Q: What does transition-state theory on RPBE with r2SCAN+rVV10's prefactor give for an individual Zn atom on an uncovered NiAl(110) substrate (remark: the same calculation in r2SCAN+rVV10 missed its lab check on barriers)?
A: The hopping rate per path in the easiest direction at 25 °C is 9.3e+08 s⁻¹, the hopping rate per path in the easiest direction at 100 °C is 5.3e+09 s⁻¹, the hopping rate per path in the easiest direction at 250 °C is 3.9e+10 s⁻¹ and the hopping rate per path in the easiest direction at 400 °C is 1.2e+11 s⁻¹.

Q: What does transition-state theory on r2SCAN+rVV10 give for V/Ag(111) (single adatom) (remark: this method missed its lab check on barriers; only a scale, as the barrier is under 3 kT)?
A: The hopping rate per path in the easiest direction at 25 °C is 3.9e+11 s⁻¹, the hopping rate per path in the easiest direction at 100 °C is 5.2e+11 s⁻¹, the hopping rate per path in the easiest direction at 250 °C is 7.3e+11 s⁻¹ and the hopping rate per path in the easiest direction at 400 °C is 8.9e+11 s⁻¹.